Calculated properties

We ran r2SCAN meta-GGA on ScAg$_3$Au (space group Cm, monoclinic) and found that its reflectance (450 nm) is 51 %, its reflectance (550 nm) is 55 %, its reflectance (633 nm) is 60 % and its reflectance (650 nm) is 61 %. We ran r2SCAN meta-GGA on Sr$_2$PdAl$_6$ (space group P$\bar{3}$m1, trigonal) and found that its reflectance (450 nm) is 59 %, its reflectance (550 nm) is 59 %, its reflectance (633 nm) is 61 % and its reflectance (650 nm) is 62 %. We ran r2SCAN meta-GGA on Au7Zn3Ga (space group C2/m) and found that its reflectance (450 nm) is 73 %, its reflectance (550 nm) is 78 %, its reflectance (633 nm) is 79 % and its reflectance (650 nm) is 79 %. We ran r2SCAN meta-GGA on LaYCu2GeSi (space group P3m1) and found that its reflectance (450 nm) is 35 %, its reflectance (550 nm) is 41 %, its reflectance (633 nm) is 53 % and its reflectance (650 nm) is 55 %. We ran r2SCAN meta-GGA on YHfTiIr$_2$ (space group I$\bar{4}$m2, tetragonal) and found that its reflectance (450 nm) is 42 %, its reflectance (550 nm) is 43 %, its reflectance (633 nm) is 50 % and its reflectance (650 nm) is 50 %. We ran r2SCAN meta-GGA on NiPt$_2$Ag (space group R$\bar{3}$m, rhombohedral) and found that its reflectance (450 nm) is 57 %, its reflectance (550 nm) is 62 %, its reflectance (633 nm) is 66 % and its reflectance (650 nm) is 67 %. When Ti3CO2 (space group Fddd) is calculated with r2SCAN meta-GGA, the reflectance (450 nm) is 57 %, the reflectance (550 nm) is 68 %, the reflectance (633 nm) is 70 % and the reflectance (650 nm) is 71 %. When Ag$_3$Pd$_3$Se$_8$ (space group R$\bar{3}$m, rhombohedral) is calculated with r2SCAN meta-GGA, the reflectance (450 nm) is 50 %, the reflectance (550 nm) is 51 %, the reflectance (633 nm) is 49 % and the reflectance (650 nm) is 48 %. When Ca$_6$MgNi (space group R$\bar{3}$m, rhombohedral) is calculated with r2SCAN meta-GGA, the reflectance (450 nm) is 63 %, the reflectance (550 nm) is 68 %, the reflectance (633 nm) is 76 % and the reflectance (650 nm) is 77 %. When La$_5$IrIn$_2$ (space group Pbam, orthorhombic) is calculated with r2SCAN meta-GGA, the reflectance (450 nm) is 44 %, the reflectance (550 nm) is 54 %, the reflectance (633 nm) is 55 % and the reflectance (650 nm) is 55 %. When Pd2Bi (space group Cmc21) is calculated with r2SCAN meta-GGA, the reflectance (450 nm) is 53 %, the reflectance (550 nm) is 58 %, the reflectance (633 nm) is 61 % and the reflectance (650 nm) is 61 %. We ran r2SCAN meta-GGA on TaRu$_3$ (space group P$\bar{6}$m2, hexagonal) and found that its reflectance (450 nm) is 73 %, its reflectance (550 nm) is 70 %, its reflectance (633 nm) is 68 % and its reflectance (650 nm) is 68 %. When TaRhPt2 (space group Amm2) is calculated with r2SCAN meta-GGA, the reflectance (450 nm) is 57 %, the reflectance (550 nm) is 57 %, the reflectance (633 nm) is 57 % and the reflectance (650 nm) is 56 %. We ran r2SCAN meta-GGA on Sc6Mg2CN (space group Fm-3m) and found that its reflectance (450 nm) is 43 %, its reflectance (550 nm) is 47 %, its reflectance (633 nm) is 45 % and its reflectance (650 nm) is 45 %. When ordered LaGe$_{1.5}$Si$_{0.5}$ (space group Fmmm, orthorhombic) is calculated with r2SCAN meta-GGA, the reflectance (450 nm) is 50 %, the reflectance (550 nm) is 51 %, the reflectance (633 nm) is 52 % and the reflectance (650 nm) is 54 %. We ran r2SCAN meta-GGA on La3YIn (space group Cmcm) and found that its reflectance (450 nm) is 63 %, its reflectance (550 nm) is 66 %, its reflectance (633 nm) is 66 % and its reflectance (650 nm) is 66 %. When ScNb$_4$Mn$_5$ (space group P4/mmm, tetragonal) is calculated with r2SCAN meta-GGA, the reflectance (450 nm) is 57 %, the reflectance (550 nm) is 57 %, the reflectance (633 nm) is 59 % and the reflectance (650 nm) is 59 %. We ran r2SCAN meta-GGA on ordered Rh$_2$ZnSn$_{0.5}$Si$_{0.5}$ (space group P4/mmm, tetragonal) and found that its reflectance (450 nm) is 49 %, its reflectance (550 nm) is 48 %, its reflectance (633 nm) is 50 % and its reflectance (650 nm) is 50 %. We ran r²SCAN+rVV10 on La6P3SeS2 (space group C2/m) and found that its reflectance (450 nm) is 28 %, its reflectance (550 nm) is 22 %, its reflectance (633 nm) is 13 % and its reflectance (650 nm) is 11 %. We ran r2SCAN meta-GGA on La$_3$Ag$_2$Al$_9$ (space group Immm, orthorhombic) and found that its reflectance (450 nm) is 59 %, its reflectance (550 nm) is 61 %, its reflectance (633 nm) is 61 % and its reflectance (650 nm) is 61 %. When MgIrCuZn (space group F-43m) is calculated with r2SCAN meta-GGA, the reflectance (450 nm) is 53 %, the reflectance (550 nm) is 64 %, the reflectance (633 nm) is 66 % and the reflectance (650 nm) is 66 %. When Sc$_6$Ni$_{16}$Al$_7$ (space group Fm$\bar{3}$m, cubic) is calculated with r2SCAN meta-GGA, the reflectance (450 nm) is 50 %, the reflectance (550 nm) is 54 %, the reflectance (633 nm) is 60 % and the reflectance (650 nm) is 61 %. When SrCu2Ag (space group R3m) is calculated with r2SCAN meta-GGA, the reflectance (450 nm) is 52 %, the reflectance (550 nm) is 57 %, the reflectance (633 nm) is 65 % and the reflectance (650 nm) is 67 %. We ran r2SCAN meta-GGA on CaAuGaAl (space group C2/m, monoclinic) and found that its reflectance (450 nm) is 57 %, its reflectance (550 nm) is 55 %, its reflectance (633 nm) is 56 % and its reflectance (650 nm) is 56 %. When YTiZn$_2$ (space group P4/mmm, tetragonal) is calculated with r2SCAN meta-GGA, the reflectance (450 nm) is 43 %, the reflectance (550 nm) is 50 %, the reflectance (633 nm) is 52 % and the reflectance (650 nm) is 51 %. When Mg$_3$Ag$_{12}$Ga (space group P4/mmm, tetragonal) is calculated with r2SCAN meta-GGA, the reflectance (450 nm) is 53 %, the reflectance (550 nm) is 79 %, the reflectance (633 nm) is 89 % and the reflectance (650 nm) is 91 %. When Zr$_2$TaC$_2$ (space group C2/c, monoclinic) is calculated with r2SCAN meta-GGA, the reflectance (450 nm) is 42 %, the reflectance (550 nm) is 45 %, the reflectance (633 nm) is 47 % and the reflectance (650 nm) is 48 %. When AgPt$_2$Te$_3$ (space group P$\bar{3}$m1, trigonal) is calculated with r2SCAN meta-GGA, the reflectance (450 nm) is 53 %, the reflectance (550 nm) is 56 %, the reflectance (633 nm) is 54 % and the reflectance (650 nm) is 54 %. We ran r2SCAN meta-GGA on Rh$_3$B (space group Imm2, orthorhombic) and found that its reflectance (450 nm) is 67 %, its reflectance (550 nm) is 67 %, its reflectance (633 nm) is 67 % and its reflectance (650 nm) is 68 %. We ran r2SCAN meta-GGA on LiYbS$_2$ (space group R$\bar{3}$m, rhombohedral) and found that its reflectance (450 nm) is 16 %, its reflectance (550 nm) is 14 %, its reflectance (633 nm) is 12 % and its reflectance (650 nm) is 13 %. When Zr6RhPd (space group R-3) is calculated with r2SCAN meta-GGA, the reflectance (450 nm) is 59 %, the reflectance (550 nm) is 66 %, the reflectance (633 nm) is 65 % and the reflectance (650 nm) is 65 %. We ran r2SCAN meta-GGA on CoPt$_4$Cu$_2$ (space group Cmmm, orthorhombic) and found that its reflectance (450 nm) is 63 %, its reflectance (550 nm) is 67 %, its reflectance (633 nm) is 69 % and its reflectance (650 nm) is 69 %.